Computed values

Crystal  System  Method  Length of the newly formed O–H bond in the product [Å]
α-cristobalite SiO2(101) with 4.9 single silanols per nm²  etch step (*O)SiF(CH3)2 + H2O(g) → *OH + SiF(CH3)2(OH)(g) (H2O breaking the last Si-O back bond), 1.63 nm² cell  r2SCAN+rVV10  0.97